First-principles data

rhombohedral Cs5CuAs2 (space group R-3m, #166), Rb-for-Cs substitution (14-fold site), 1 in 20; r2SCAN+D3(BJ); computed widest gap near the Fermi level 1.050 eV; computed gap between filled and empty levels 1.050 eV
tetragonal SrTaNO2 (space group I4cm, #108), S-for-N substitution, 1 in 8; HSE06; computed widest gap near the Fermi level 2.574 eV; computed gap between filled and empty levels 0.000 eV [expt.: undoped SrTaNO2 (I4/mcm): band gap = 2.1 eV]
cubic SiC2N4 (space group Pn-3m, #224); PBEsol+D3(BJ); computed widest gap near the Fermi level 4.295 eV; computed gap between filled and empty levels 4.295 eV
monoclinic Ag2HgBr2I2 (space group P2, #3); HSE06; computed widest gap near the Fermi level 2.227 eV; computed gap between filled and empty levels 2.227 eV
Hf2PtS3Se3, neutral S vacancy (site 2 of 3) in a sheet, 27-atom cell; HISS+SOC; computed widest gap near the Fermi level 0.849 eV; computed gap between filled and empty levels 0.849 eV
monoclinic lead titanium oxide (space group P21/m, #11), Sb-for-Pb substitution, 1 in 6; HSE06; computed widest gap near the Fermi level 2.605 eV; computed gap between filled and empty levels 1.313 eV; net spin moment of the cell 1 μB; largest spin moment on one atom 0.688 μB
trigonal MgCd3S3Se (space group P3m1, #156); HSE06; computed widest gap near the Fermi level 2.035 eV; computed gap between filled and empty levels 2.035 eV
rhombohedral Na2PbMnBr6 (space group R3, #146), I-for-Br substitution (site 1 of 2), 1 in 18; HISS; computed widest gap near the Fermi level 4.196 eV; computed gap between filled and empty levels 4.196 eV; net spin moment of the cell 15 μB; largest spin moment on one atom 4.707 μB
orthorhombic lithium permanganate (space group Cmcm, #63); B1WC; computed widest gap near the Fermi level 2.625 eV; computed gap between filled and empty levels 2.625 eV
monoclinic PNO (space group Cc, #9), S-for-O substitution, 1 in 12; r2SCAN+D3(BJ); computed widest gap near the Fermi level 5.290 eV; computed gap between filled and empty levels 5.290 eV
orthorhombic Bi2TiO5 (space group Cmc21, #36); PBEsol; computed widest gap near the Fermi level 2.640 eV; computed gap between filled and empty levels 2.640 eV
rhombohedral CdZnSeTe (space group R3m, #160); HSE06; computed widest gap near the Fermi level 0.801 eV; computed gap between filled and empty levels 0.801 eV
SrP4 (space group P21/c), neutral P vacancy (3-fold site), 30-atom cell; r2SCAN; computed widest gap near the Fermi level 0.583 eV; computed gap between filled and empty levels 0.583 eV
trigonal MoZnInF6 (space group P312, #149), neutral native In interstitial, 27-atom cell; PBEsol; computed widest gap near the Fermi level 1.250 eV; computed gap between filled and empty levels 0.000 eV
Ag2HgSiS4 (space group Pmn21), Cu substituting for Hg, 1 in 4; HSE06; computed widest gap near the Fermi level 1.752 eV; computed gap between filled and empty levels 0.000 eV
orthorhombic lanthanum yttriate; HSE06; computed widest gap near the Fermi level 6.304 eV; computed gap between filled and empty levels 6.304 eV
ordered Zr0.75Ti0.25S2, neutral S vacancy (next to 3 Zr) in a sheet, 36-atom cell; HSE06 (remark: doubtful: a hybrid seldom loses a moment, so this one has probably kept a false state from its start); computed widest gap near the Fermi level 1.293 eV; net spin moment of the cell 0.000 μB; largest spin moment on one atom 0.584 μB
cubic indium digermanate; r2SCAN+rVV10; computed widest gap near the Fermi level 2.106 eV; computed gap between filled and empty levels 2.106 eV [expt.: In2Ge2O7 (C2/m): band gap = 4.43 eV]
monoclinic Ba2YB2O6Cl (space group P21/m, #11); evGW0@r2SCAN; computed widest gap near the Fermi level 6.335 eV; computed gap between filled and empty levels 6.335 eV
chalcopyrite magnesium silicon diphosphide (space group I-42d, #122); evGW0@r2SCAN; computed widest gap near the Fermi level 1.853 eV; computed gap between filled and empty levels 1.853 eV [expt.: band gap = 2.03 eV (chalcopyrite)]
monoclinic CaP2N4 (space group Cc, #9), Mo-for-P substitution (site 2 of 2), 1 in 8; PBEsol (remark: doubtful); computed widest gap near the Fermi level 1.867 eV
monoclinic Hf3TiS2Se6 (space group C2/m, #12); HSE06+D3(BJ); computed widest gap near the Fermi level 0.803 eV; computed gap between filled and empty levels 0.803 eV
monoclinic Ga3Al2P4Sb (space group Cm, #8), Sn-for-Al substitution (next to 4 P), 1 in 6; PBEsol; computed widest gap near the Fermi level 0.715 eV; computed gap between filled and empty levels 0.000 eV
kyanite (Al2SiO5), Cd-for-Al substitution (site 2 of 4), 1 in 8; SCAN; computed widest gap near the Fermi level 5.028 eV; computed gap between filled and empty levels 0.238 eV [expt.: undoped Al2SiO5 (kyanite, P-1): band gap = 9.4 eV (300 K, normal-incidence specular reflectance)]